Calculated properties

Crystal; Theory; Remark; lg(k_fwd/s⁻¹) at 200 °C; lg(k_fwd/s⁻¹) at 300 °C; lg(k_fwd/s⁻¹) at 400 °C; lg(k_rev/s⁻¹) at 300 °C, site-normalised, unit coverages
reaction cyclo[C(CH2CH3)(SiCl)CHCHCHCH]* → cyclo[C(CH2CH3)(Si)CHCHCHCH]* + Cl* on Ni/Si-terminated NiSi(010) (axes b < a < c); harmonic transition-state theory on r2SCAN+rVV10//rev-vdW-DF2; the same calculation in rev-vdW-DF2 missed its lab check on barriers; 9.5; 10.1; 10.5; 8.7